Simulation summary

When the (100) face of TaTiSi2 (Cmmm) (3.6-Å-thick slab) is calculated with GGA-PBE, the surface energy is 2.02 J/m2.
When the (110) face of rock-salt titanium nitride (Fm-3m) (17.8-Å-thick slab) is calculated with GGA-PBE, the density of states within about 0.2 eV of the Fermi level is 0.427 states/eV per atom.
When As substituting for Se in Sn3S5Se (P3m1) (1 in 4) is calculated with PBE+D3(BJ), the lattice constant a is 3.678 Å, the lattice constant c is 17.76 Å, the mean distance from the doped site to its 3 nearest neighbours is 2.726 Å and the change in volume per atom is -0.170 %.
When Sr2ZnS3 (Pnma) is calculated with GGA-PBE, the formation energy is -1.66 eV/atom.
We ran GGA-PBE on a nanosheet of ordered BiBr1.5I1.5 (Cm) (thickness 1 layer) (remark: doubtful) and found that its hole mass (harmonic mean over directions) is 2.420 m_e.
We ran LDA on the (100) surface of ZrCuSiAs (P4/nmm) (7.3 Å film) and found that its work function is 4.83 eV.
When the (001) face of PtSn4 (Ccce) (6.4-Å-thick slab) is calculated with GGA-PBEsol, the mean distance to the nearest neighbour is 2.637 Å, the distance between the film's outermost nuclei is 4.937 Å and the shortest distance between two atoms is 2.622 Å.
We ran GGA-PBEsol on the (10-10) surface of CoAl (R-3m) (3.9 Å film) and found that its work function is 4.11 eV.
When the neutral H vacancy (V_H) in H2NiO2 (P-3m1) (biaxially strained by +0.75% in the (0001) plane, supercell of 45 atoms, pure-element chemical potentials) is calculated with GGA-PBEsol (remark: doubtful: it includes the strain energy of another functional's geometry), the formation energy is 1.30 eV.
We ran LDA on FeB-type zirconium monogermanide (remark: doubtful) and found that its density of states within about 0.2 eV of the Fermi level is 0.207 states/eV per atom.
We ran GGA-PBEsol on In2Ga4ScAlO12 (P1) and found that its mean distance from Sc to its 6 nearest neighbours is 2.118 Å.
We ran MACE-MPA-0 (machine-learned potential) on ordered Na0.5K0.5H (P4/mmm) and found that its volume is 18.7 Å³/atom.
When the neutral Al vacancy (V_Al) (site 2 of 2) in ScGaAl2O6 (R3) (40 atoms/cell) is calculated with GGA-PBE, the net spin moment of the cell is 3 μB and the largest spin moment on one atom is 0.422 μB.
We ran GGA-PBEsol on the (100) face of WIrO4 (Cmmm) (6.5-Å-thick slab) and found that its work function is 5.69 eV.
We ran GGA-PBEsol on Mg at the Y position (Mg_Y) (site 3 of 3) in Y3Sc2InN6 (P3m1) (1 of 9 replaced) and found that its substitution energy is 3.02 eV.
We ran GGA-PBEsol on NaLi3Cu4O4 (Imm2) and found that its formation energy is -1.10 eV/atom.
When the (010) face of AlBN2 (Pmc2_1) (5.0-Å-thick slab) is calculated with HSE, the ionization energy is 5.89 eV.
When ZrTiH4 (C2/m) is calculated with GGA-PBEsol, the lattice constant a is 5.418 Å, the lattice constant b is 3.356 Å and the lattice constant c is 5.432 Å.
We ran MACE-MPA-0 (machine-learned potential) on ordered Sn0.75Si0.25 (P1) (remark: doubtful) and found that its energy of mixing from Si and Sn in the R-3 structure is 99.14 meV/atom.
We ran GGA-PBEsol on the (111) face of L12 VPt3 (6.7-Å-thick slab) and found that its work function is 5.36 eV.
When the (11-20) surface of Al2CTe (R3m) (7.3 Å film) is calculated with GGA-PBEsol, the electron affinity is 3.94 eV.
We ran EAM (force field) on ZrTi2 (P-6m2) and found that its volume is 19.7 Å³/atom.
When the (001) face of rock-salt hafnium carbide (Fm-3m) (7.0-Å-thick slab) is calculated with LDA, the density of states within about 0.2 eV of the Fermi level is 0.172 states/eV per atom.
We ran CHGNet 0.3.0 (machine-learned potential) on the (001) face of trirutile-type magnesium tantalate (18.4-Å-thick slab) and found that its surface energy is 1.57 J/m2.